ordered Hf0.5Zr0.5NbO4 (space group Cm, no. 8) by SevenNet-0 (machine-learned potential) => ΔHf -2.94 eV/atom